Simulation summary

## Co₂GaMg in Fm-3m
r2SCAN meta-GGA results
density: 7.27 g/cm³
cohesive energy: 3.48 eV/atom

## AuCs₂Sb in Cmcm
DFT (PBE) results
density: 5.50 g/cm³
cohesive energy: 2.31 eV/atom

## N₂SrTi in P4/nmm
r2SCAN meta-GGA results
density: 4.68 g/cm³
energy above competing phases: -134 meV/atom
cohesive energy: 5.62 eV/atom

## NiCoO4 in P2/m
r2SCAN+U results
density: 4.85 g/cm³
energy above competing phases: 159 meV/atom

## BaPdH3 in Pm-3m
r2SCAN meta-GGA results
density: 6.54 g/cm³
energy above competing phases: 21 meV/atom
cohesive energy: 3.17 eV/atom
states at Fermi level: 0.15 per eV per atom

## KLaO₆Pt₂ in P312
r2SCAN+rVV10 results
density: 6.36 g/cm³
cohesive energy: 4.99 eV/atom

## As₂Cs₂Pd in Cmcm
r2SCAN+rVV10 results
density: 5.50 g/cm³
energy above competing phases: 223 meV/atom
cohesive energy: 2.86 eV/atom
states at Fermi level: 0.82 per eV per atom

## Rb3LiPb4 in Cmcm
DFT (PBE) results
density: 5.53 g/cm³
energy above competing phases: -4 meV/atom
cohesive energy: 2.21 eV/atom

## F₆MgPd in R-3
r2SCAN meta-GGA results
density: 4.23 g/cm³
energy above competing phases: -69 meV/atom
cohesive energy: 3.74 eV/atom
experimental value: density = 4.21 g/cm³ (LiSbF6 type, X-ray)

## NSbTh in Cmcm
r2SCAN meta-GGA results
density: 8.75 g/cm³
energy above competing phases: 84 meV/atom
cohesive energy: 5.82 eV/atom
states at Fermi level: 0.34 per eV per atom

## LaHfBO5 in C2
DFT (PBE) results
density: 6.41 g/cm³
energy above competing phases: 97 meV/atom
cohesive energy: 7.19 eV/atom

## AuLiSe in Cmme
r2SCAN+rVV10 results
density: 7.38 g/cm³
energy above competing phases: 64 meV/atom
cohesive energy: 3.39 eV/atom

## OsSc₆Si in Pm-3
r2SCAN meta-GGA results
density: 5.03 g/cm³
energy above competing phases: 259 meV/atom
cohesive energy: 4.81 eV/atom
states at Fermi level: 0.78 per eV per atom

## iron(III) tantalate in P-42₁m
r2SCAN+U results
density: 7.48 g/cm³
energy above competing phases: 11 meV/atom

## ClI₅Nb₂ in Pmmn, nonmagnetic calculation
r2SCAN+D4 results
density: 5.06 g/cm³
states at Fermi level: 1.109 per eV per atom

## B₂MgO₆Pb₂ in R-3m
r2SCAN+rVV10 results
density: 7.31 g/cm³
energy above competing phases: 25 meV/atom
cohesive energy: 5.68 eV/atom

## CsInS₆Sn₂ in P-31m
r2SCAN meta-GGA results
density: 3.63 g/cm³
energy above competing phases: -21 meV/atom
cohesive energy: 3.52 eV/atom
experimental value: CsInS6Sn2 (trigonal): density = 3.681 g/cm³ (calculated from X-ray cell)

## TlAuUNTe in P4/nmm
r2SCAN meta-GGA results
density: 11.02 g/cm³
energy above competing phases: 16 meV/atom
cohesive energy: 4.53 eV/atom
states at Fermi level: 0.43 per eV per atom

## LaMgSi₂ in I4₁/amd
r2SCAN meta-GGA results
density: 4.21 g/cm³
energy above competing phases: -32 meV/atom
cohesive energy: 4.37 eV/atom
states at Fermi level: 0.22 per eV per atom

## BaCaSn in I4/mmm
r2SCAN meta-GGA results
density: 4.17 g/cm³
cohesive energy: 3.15 eV/atom
states at Fermi level: 0.044 per eV per atom

## cesium fluorochromate in P-1
r2SCAN meta-GGA results
density: 3.59 g/cm³
energy above competing phases: -12 meV/atom
cohesive energy: 4.48 eV/atom

## Co₅PdPtV in Amm2
r2SCAN meta-GGA results
density: 11.00 g/cm³
energy above competing phases: 65 meV/atom
cohesive energy: 4.88 eV/atom
states at Fermi level: 0.49 per eV per atom

## EuPdAg4 in R3m
r2SCAN meta-GGA results
density: 9.71 g/cm³
energy above competing phases: -2 meV/atom
cohesive energy: 3.23 eV/atom
states at Fermi level: 0.36 per eV per atom

## Ta2VC2 in Cmcm
r2SCAN meta-GGA results
density: 12.56 g/cm³
cohesive energy: 7.68 eV/atom
states at Fermi level: 0.407 per eV per atom